When Ir (100) [Fm-3m]/RuS2 (100) [Pa-3] is calculated with r²SCAN+rVV10 (remark: this method failed a lab check: work of separation), the work of separation is 3.23 J/m².
When a film of C49-TiSi2 on CdSe (0001) is calculated with r²SCAN with HSE06 band edges (remark: this method failed a lab check: a barrier's change between two contacts on one III–V crystal; this method failed a lab check: a barrier's change between two nitrides or other such compounds on Si or Ge), the electron barrier is -0.0950 eV and the hole barrier is 1.51 eV.
When Pmc21 AlGaN2(100) [wurtzite (11-20)] on R-3 ZnSnF6(01-12) is calculated with r²SCAN+rVV10, the work of separation is 2.29 J/m², the shortest distance across is 1.76 Å and the interface dipole is -2.72 eV.
We ran r²SCAN+rVV10 with HSE06 band edges on R-3m KLuS2(10-14) on I-42d CdSnAs2(110) and found that its valence offset (film less substrate) is -1.34 eV and its conduction offset (film less substrate) is 1.75 eV.
We ran r²SCAN+rVV10 on Hf3SnO8 in P2 and found that its work of adhesion to Ag(111) by r2SCAN+rVV10 is 1.05 J/m² and its wetting ratio with Ag(111) by r2SCAN+rVV10 is 0.45.
We ran r2SCAN on amorphous SiO2/HfO2 with an oxide layer of 75% Ti and 25% Dy (remark: a learned potential made the glass) and found that its threshold shift is -0.011 V, its added thickness is 2.48 Å and its energy per cation from its crystalline oxide is 0.060 eV.
We ran r²SCAN+rVV10 on TiS2 (0001) [P-3m1]/Ge (111) [Fd-3m] and found that its work of separation is 0.958 J/m², its shortest distance across is 2.39 Å and its interface dipole is 1.10 eV.
We ran r²SCAN+rVV10 on Co2FeAl (111) [Fm-3m]/Al2O3 (0001) [R-3c] and found that its shortest distance across is 2.04 Å and its interface dipole is 0.286 eV.